| crystal | case | method | remark | result |
|---|---|---|---|---|
| hydroxylated (101) surface of α-cristobalite SiO2, 4.9 OH nm⁻², all single silanols | reaction O-AlMe(OiPr)* + NH3 → O-Al(NH2)(OiPr)* + CH4 (co-reactant's ligand exchange; following O-H* + AlMe2(OiPr) → O-AlMe(OiPr)* + CH4; the grafted Al is bonded to one O and one OH of the surface), slab model with a 1.63 nm² lateral cell | transition-state theory on HSE06-D3(BJ)//r2SCAN+rVV10 | r2SCAN+rVV10 missed its lab check on barriers | lg(r/s⁻¹) per free surface site, gas → TS, 1 Torr, 200 °C -5.6; lg(r/s⁻¹) per free surface site, gas → TS, 1 Torr, 300 °C -4.2; lg(r/s⁻¹) per free surface site, gas → TS, 1 Torr, 400 °C -3.1; common logarithm of the rate constant in s⁻¹ for the adsorbed reactant to cross the barrier at 100 °C -8.1; common logarithm of the rate constant in s⁻¹ for the adsorbed reactant to cross the barrier at 200 °C -3.6; common logarithm of the rate constant in s⁻¹ for the adsorbed reactant to cross the barrier at 300 °C -0.7 |
| m-phase HfO2 (P21/c) with a cerium content of 6.25% of all cations | epitaxially strained to the (001) plane of the polar phase at +3% biaxial strain, in its own lowest-energy orientation, single Hf30Ce2O64 SQS | r2SCAN+rVV10 | - | average effective coordination number of Ce 6.6; d_mean(Ce), bond length 2.253 Å; average effective coordination number of Hf 6.6; d_mean(Hf), bond length 2.133 Å; average effective coordination number of O 3.4; d_mean(O), bond length 2.141 Å |
| pristine Ru(0001) | RuO4 adsorbed on a full inhibitor layer of 1,2,4-triazole (bound by triazole → C2H3N3*; 3.8 per nm²), 1.57 nm² of surface per supercell | r2SCAN+rVV10 | not checked against measurements | molecular adsorption energy (negative if bound) -2.91 eV |
| ethylcyclopentadienyl (EtCp) adlayer on Mo(110) | slab area 1.75 × 10⁻¹⁴ cm² per cell | rev-vdW-DF2 | not checked against measurements | average formation energy per adsorbate at a coverage of 0.6 nm⁻², relative to gas-phase CH4 and H2 4.44 eV; average formation energy per adsorbate at a coverage of 1.1 nm⁻², relative to gas-phase CH4 and H2 4.44 eV; average formation energy per adsorbate at a coverage of 1.7 nm⁻², relative to gas-phase CH4 and H2 4.49 eV; average formation energy per adsorbate at a coverage of 2.3 nm⁻², relative to gas-phase CH4 and H2 4.57 eV; average formation energy per adsorbate at a coverage of 2.9 nm⁻², relative to gas-phase CH4 and H2 4.74 eV; average formation energy per adsorbate at a coverage of 3.4 nm⁻², relative to gas-phase CH4 and H2 5.15 eV |